According to scalar-relativistic MP2, an isolated system of one neutral lithium atom and one neutral manganese atom (lowest electronic state found, classical scattering, repulsive part of the potential, vs. center-of-mass energy) (remark: not checked against measurements; less sure, as one determinant describes the pair poorly) has a momentum-transfer cross section (at 100 eV) of 1.49 Å², a momentum-transfer cross section (at 300 eV) of 0.734 Å², a momentum-transfer cross section (at 1000 eV) of 0.297 Å² and a momentum-transfer cross section (at 3000 eV) of 0.111 Å².